According to PBEsol, a Hg_In center (6-fold site) in In₇Sn₃ (P6₃mc) (1 out of 28) has a substitution energy of -0.17 eV.
At the HSE06 level, a Pb_Sc center in Li₂YScSe₄ (P2/m) (1 out of 4) (remark: doubtful: it includes the strain energy of another functional's geometry) shows a substitution energy of 4.79 eV.